orthorhombic ordered Al<sub>0.25</sub>In<sub>0.25</sub>Ga<sub>0.5</sub>As<sub>0.75</sub>Sb<sub>0.25</sub> [Amm2] by GGA-PBEsol -> G<sub>H</sub> 32.24 GPa, modulus of elasticity (Hill average) 81.96 GPa, maximum phonon frequency at Γ (simulation cell) 320.5 cm^-1, mixing energy relative to In<sub>2</sub>Ga<sub>2</sub>As<sub>3</sub>Sb and Al<sub>2</sub>Ga<sub>2</sub>As<sub>3</sub>Sb in the Amm2 structure 22.70 meV/atom, isotropic Poisson ratio (VRH) 0.271, estimated Vickers hardness (empirical correlation) 4.868 GPa
rhombohedral ordered Hf<sub>1.5</sub>Zr<sub>0.5</sub>NiGa<sub>3</sub> [R3m] by SevenNet-0 (machine-learned potential) -> G<sub>H</sub> 51.30 GPa, modulus of elasticity (Hill average) 137.5 GPa, maximum phonon frequency at Γ (simulation cell) 286.8 cm^-1, mixing energy relative to Hf<sub>2</sub>NiGa<sub>3</sub> and Zr<sub>2</sub>NiGa<sub>3</sub> in the R-3m structure 0.559 meV/atom, isotropic Poisson ratio (VRH) 0.340, longitudinal wave velocity of the polycrystalline aggregate 4.598 km s⁻¹
monoclinic ordered LiSn<sub>0.5</sub>Ge<sub>0.5</sub>Se<sub>2</sub> [Cm] by SevenNet-l3i5 (machine-learned potential) (remark: doubtful: the cell is unstable against strain in DFT) -> G<sub>H</sub> 9.48 GPa, modulus of elasticity (Hill average) 24.59 GPa, isotropic Poisson ratio (VRH) 0.297, longitudinal wave velocity of the polycrystalline aggregate 2.813 km s⁻¹, v<sub>t</sub> (polycrystal) 1.510 km s⁻¹, Debye temperature from elastic constants 169.4 K
TiCd2Sn [P4/mmm] by PET-OMAD-S (machine-learned potential) -> G<sub>H</sub> 37.82 GPa, modulus of elasticity (Hill average) 98.67 GPa, stiffness matrix element C11 131.9 GPa, stiffness matrix element C12 70.48 GPa, stiffness matrix element C13 60.00 GPa, stiffness matrix element C33 115.8 GPa
trigonal LaAlSn<sub>2</sub> [P-3m1] by PET-MAD-S 1.6 (machine-learned potential) -> G<sub>H</sub> 20.03 GPa, modulus of elasticity (Hill average) 54.03 GPa, stiffness matrix element C11 92.32 GPa, stiffness matrix element C12 48.31 GPa, stiffness matrix element C13 44.51 GPa, stiffness matrix element C33 79.37 GPa
Na2AgAuS2 [P-6m2] by MACE-MPA-0 (machine-learned potential) (remark: doubtful: the cell is unstable against strain in DFT) -> G<sub>H</sub> 5.36 GPa, modulus of elasticity (Hill average) 15.35 GPa, stiffness matrix element C11 80.78 GPa, stiffness matrix element C12 79.23 GPa, stiffness matrix element C13 16.94 GPa, stiffness matrix element C33 32.26 GPa
rhombohedral SrMg<sub>2</sub>Rh [R3m] by SevenNet-l3i5 (machine-learned potential) -> G<sub>H</sub> 17.74 GPa, modulus of elasticity (Hill average) 45.85 GPa, stiffness matrix element C11 70.32 GPa, stiffness matrix element C12 26.19 GPa, stiffness matrix element C13 19.74 GPa, stiffness matrix element C33 61.02 GPa
tetragonal ordered Cd<sub>0.25</sub>Hg<sub>0.25</sub>Zn<sub>0.5</sub>Te [P-42m] by PBE0 -> G<sub>H</sub> 19.17 GPa, modulus of elasticity (Hill average) 50.27 GPa, stiffness matrix element C11 60.16 GPa, stiffness matrix element C12 35.83 GPa, stiffness matrix element C13 36.41 GPa, stiffness matrix element C33 61.39 GPa